Simulation summary

1. ordered Mg0.2Hg0.4Cd0.4Te(001) slab in I-4m2, terminated by a half layer of Hg, with Te and Hg beneath, from the bulk band edges: HSE ionization potential 5.3 eV
2. SrPO3F in P21/c, (010) surface, ending in O over O, from the bulk band edges: HSE ionization potential 8.6 eV
3. Rb2HfF6 in P-3m1, (0001) surface, ending in Rb over 3 F, from the bulk band edges: r²SCAN ionization potential 8.5 eV
4. scheelite-type KTcO4(101) slab, O-terminated, with O, Tc and O beneath, from the bulk band edges: r²SCAN ionization potential 9.0 eV
5. BaRu2O6 in P-31m, (0001) surface, ending in half a plane of Ba over 3 O, from the bulk band edges: r²SCAN ionization potential 3.1 eV
6. orthorhombic Ba2SiO4(100) slab in Pnma, Ba-terminated, with 3 O, Si and BaO beneath, from the bulk band edges: r²SCAN ionization potential 5.3 eV
7. ordered AgTe0.5Se0.5S(010) slab in Cc, S-terminated, with Ag beneath, from the bulk band edges: HSE ionization potential 6.3 eV
8. CoB2S4O16(10-2) slab in P21/c, terminated by a half layer of O, with a half layer of O and S beneath, from the bulk band edges: r2SCAN+U ionization potential 9.2 eV
9. perovskite FeTiO3 in Pnma, (100) surface, ending in 2 O over O, from the bulk band edges: HSE ionization potential 5.6 eV
10. CaMg(AsO4)F in C2/c, (11-1) surface, ending in F over Mg, from the bulk band edges: r²SCAN ionization potential 7.3 eV
11. triclinic perovskite BiNiO3(112) slab, O-terminated, with O and 2 O beneath, from the bulk band edges: HSE ionization potential 6.8 eV
12. SrNbVO6 in P3, (10-10) surface, ending in half a plane of SrO2 over Nb, from the bulk band edges: r²SCAN ionization potential 7.2 eV